{"formula": "rhombohedral Ta2Mo2O11", "sg": "R-3m, rhombohedral", "case": "oxygen vacancy (V_O), Wyckoff position 18h (0.16, 0.84, 0.08), at the chemical potential limit most favourable to the defect", "xc": "r²SCAN+rVV10 with HSE06 band edges", "remark": "further charges may be stable", "formation energy with the Fermi level at midgap [eV]": -0.18}
{"formula": "BaHgSe2", "sg": "Pmc21", "case": "Eu on Hg's site, site 2b at 0.5 0.14 0.51, in the growth that favours it most", "xc": "r²SCAN+rVV10 with HSE06 band edges", "formation energy with the Fermi level at midgap [eV]": 0.89}
{"formula": "Cu3AsS4", "sg": "I-42m", "case": "As vacancy, in the growth that favours it most", "xc": "r²SCAN with HSE06 band edges", "remark": "further charges may be stable", "formation energy with the Fermi level at midgap [eV]": 1.49}
{"formula": "tetragonal CaMg3SiN4", "sg": "I41/a, tetragonal", "case": "samarium atom occupying a calcium lattice site (Sm_Ca), under the most favorable growth conditions for the defect", "xc": "r²SCAN with HSE06 band edges", "remark": "further charges may be stable", "formation energy with the Fermi level at midgap [eV]": -0.14}
{"formula": "orthorhombic La2Ta3O8S2", "sg": "Pnnm, orthorhombic", "case": "chlorine atom occupying an oxygen lattice site (Cl_O), Wyckoff position 8h (0.06, 0.4, 0.26), at the chemical potential limit most favourable to the defect", "xc": "r²SCAN with HSE06 band edges", "remark": "further charges may be stable", "formation energy with the Fermi level at midgap [eV]": 2.34}
{"formula": "tetragonal Ga2SiSe", "sg": "I-42d, tetragonal", "case": "promethium atom occupying a gallium lattice site (Pm_Ga), under the most favorable growth conditions for the defect", "xc": "r²SCAN with HSE06 band edges", "formation energy with the Fermi level at midgap [eV]": 3.13}
{"formula": "orthorhombic silver metasilicate (Ag2SiO3)", "sg": "P212121, orthorhombic", "case": "fluorine atom occupying an oxygen lattice site (F_O), 4a site at x = 0.1, y = 0.94, z = 0.96, in equilibrium with the competing phases the host would decompose into", "xc": "r²SCAN with HSE06 band edges", "remark": "further charges may be stable", "formation energy with the Fermi level at midgap [eV]": 0.98}
{"formula": "α-silicon nitride", "case": "manganese atom occupying a silicon lattice site (Mn_Si), 6c position, (x, y, z) = (0.08, 0.51, 0), growth chemical potentials minimizing the defect's E_form", "xc": "r²SCAN with HSE06 band edges", "remark": "further charges may be stable", "formation energy with the Fermi level at midgap [eV]": 1.84}
{"formula": "orthorhombic Zr3O3N2", "sg": "Cmcm, orthorhombic", "case": "carbon atom occupying a nitrogen lattice site (C_N), under the most favorable growth conditions for the defect", "xc": "r²SCAN with HSE06 band edges", "remark": "further charges may be stable", "formation energy with the Fermi level at midgap [eV]": 3.00}
{"formula": "rhombohedral TeSe2", "sg": "R-3m, rhombohedral", "case": "bromine atom occupying a selenium lattice site (Br_Se), under the most favorable growth conditions for the defect", "xc": "r²SCAN+rVV10 with HSE06 band edges", "formation energy with the Fermi level at midgap [eV]": 0.36}
{"formula": "perovskite strontium stannate", "sg": "Pnma, orthorhombic", "case": "lithium atom occupying a strontium lattice site (Li_Sr), under the most favorable growth conditions for the defect", "xc": "r²SCAN with HSE06 band edges", "formation energy with the Fermi level at midgap [eV]": 1.59}
{"formula": "rocksalt strontium oxide", "case": "hydrogen interstitial (H_i), under the most favorable growth conditions for the defect", "xc": "r²SCAN with HSE06 band edges", "formation energy with the Fermi level at midgap [eV]": 1.16}
{"formula": "Sr2Ca(BO3)2", "sg": "R-3m", "case": "O vacancy, in the growth that favours it most", "xc": "r²SCAN with HSE06 band edges", "remark": "further charges may be stable; The perfect crystal gains by a distortion that a defect or a carrier set off in another calculation, so it is probably unstable at 0 K, and these numbers are for the undistorted form", "formation energy with the Fermi level at midgap [eV]": 1.16}
{"formula": "monoclinic Bi14O16(SeO4)5", "sg": "C2, monoclinic", "case": "fluorine atom occupying an oxygen lattice site (F_O), equilibrated with the material's decomposition phases, lattice site 4c (0.23, 0.22, 0.31)", "xc": "r²SCAN with HSE06 band edges", "formation energy with the Fermi level at midgap [eV]": 0.27}
{"formula": "chalcopyrite GaAs0.5P0.5", "case": "phosphorus vacancy (V_P), under the most favorable growth conditions for the defect", "xc": "r²SCAN with HSE06 band edges", "remark": "further charges may be stable", "formation energy with the Fermi level at midgap [eV]": 2.34}
{"formula": "monoclinic Ca3Ge2As4", "sg": "P21/c, monoclinic", "case": "selenium atom occupying an arsenic lattice site (Se_As), at (0.0, 0.56, 0.75), Wyckoff 4e, for the growth condition that minimizes the defect's E_f", "xc": "r²SCAN with HSE06 band edges", "remark": "further charges may be stable", "formation energy with the Fermi level at midgap [eV]": 0.91}
{"formula": "majindeite (Mg2Mo3O8)", "case": "chromium atom occupying a magnesium lattice site (Cr_Mg), Wyckoff 2b, x = 1/3, y = 2/3, z = 0.44, at the chemical potential limit most favourable to the defect", "xc": "r²SCAN with HSE06 band edges", "remark": "further charges may be stable", "formation energy with the Fermi level at midgap [eV]": -0.42}
{"formula": "CuBS2", "sg": "I-42d", "case": "B on S's site, in the growth that favours it most", "xc": "r²SCAN with HSE06 band edges", "remark": "further charges may be stable", "formation energy with the Fermi level at midgap [eV]": 2.55}
{"formula": "2H-tungsten disulfide", "case": "iron interstitial (Fe_i), under the most favorable growth conditions for the defect", "xc": "r²SCAN+rVV10 with HSE06 band edges", "formation energy with the Fermi level at midgap [eV]": 2.08}
{"formula": "SrGa2Si2O8 feldspar", "case": "antisite gallium on the silicon sublattice (Ga_Si), 8f site at (0.14, 0.42, 0.9), most favorable growth conditions for the defect", "xc": "r²SCAN with HSE06 band edges", "remark": "From another starting structure this defect rearranged the whole cell, so a lower form exists, its energies are upper limits, and its levels may be wrong", "formation energy with the Fermi level at midgap [eV]": 1.15}
{"formula": "orthorhombic Ba2YGaTe5", "sg": "Cmc21, orthorhombic", "case": "gallium vacancy (V_Ga), under the most favorable growth conditions for the defect", "xc": "r²SCAN+rVV10 with HSE06 band edges", "remark": "further charges may be stable", "formation energy with the Fermi level at midgap [eV]": 1.06}
{"formula": "hexagonal Ba3(BO3)P", "sg": "P63/mmc, hexagonal", "case": "barium vacancy (V_Ba), Wyckoff 4f, x = 1/3, y = 2/3, z = 0.6, chemical potentials most favourable to this defect", "xc": "r²SCAN with HSE06 band edges", "remark": "further charges may be stable", "formation energy with the Fermi level at midgap [eV]": 0.83}
{"formula": "rhombohedral Na3Ag3W2O6F6", "sg": "R-3, rhombohedral", "case": "oxygen vacancy (V_O), Δμ from equilibrium with the host's decomposition products", "xc": "r²SCAN with HSE06 band edges", "remark": "further charges may be stable", "formation energy with the Fermi level at midgap [eV]": 2.88}
{"formula": "triclinic Y4Zr3O12", "sg": "P-1, triclinic", "case": "oxygen vacancy (V_O), 2i site at (0.17, 0.43, 0.57), under the growth conditions most favorable for the defect", "xc": "r²SCAN with HSE06 band edges", "remark": "further charges may be stable", "formation energy with the Fermi level at midgap [eV]": -1.21}
{"formula": "2H-tungsten diselenide", "sg": "P63/mmc, hexagonal", "case": "carbon atom occupying a selenium lattice site (C_Se), under the most favorable growth conditions for the defect", "xc": "r²SCAN+rVV10 with HSE06 band edges", "remark": "further charges may be stable", "formation energy with the Fermi level at midgap [eV]": 2.45}
{"formula": "monoclinic Cu2ZnSiTeS3", "sg": "Cm, monoclinic", "case": "aluminum atom occupying a zinc lattice site (Al_Zn), under the most favorable growth conditions for the defect", "xc": "r²SCAN with HSE06 band edges", "remark": "further charges may be stable", "formation energy with the Fermi level at midgap [eV]": 1.06}
{"formula": "zincblende magnesium selenide", "case": "hydrogen interstitial (H_i), under the most favorable growth conditions for the defect", "xc": "r²SCAN+rVV10 with HSE06 band edges", "formation energy with the Fermi level at midgap [eV]": 2.13}
{"formula": "Cu2CdSnSe2S2", "sg": "Fmm2", "case": "Li on Cd's site, in the growth that favours it most", "xc": "r²SCAN with HSE06 band edges", "formation energy with the Fermi level at midgap [eV]": 0.24}
{"formula": "alpha-germanium selenide", "sg": "Pnma, orthorhombic", "case": "arsenic atom occupying a germanium lattice site (As_Ge), under the most favorable growth conditions for the defect", "xc": "r²SCAN+rVV10 with HSE06 band edges", "formation energy with the Fermi level at midgap [eV]": 0.99}
{"formula": "monoclinic germanium phosphide", "case": "silicon atom occupying a phosphorus lattice site (Si_P), 4i site at (0.34, 0, 0.32), under the growth conditions most favorable for the defect", "xc": "r²SCAN+rVV10 with HSE06 band edges", "formation energy with the Fermi level at midgap [eV]": 1.03}
{"formula": "scheelite-type potassium pertechnetate", "case": "hydrogen interstitial (H_i), under the most favorable growth conditions for the defect", "xc": "r²SCAN with HSE06 band edges", "formation energy with the Fermi level at midgap [eV]": 0.29}
{"formula": "orthorhombic Al4SnO7", "sg": "Pmn21, orthorhombic", "case": "indium atom occupying a tin lattice site (In_Sn), under the most favorable growth conditions for the defect", "xc": "r²SCAN with HSE06 band edges", "formation energy with the Fermi level at midgap [eV]": 1.14}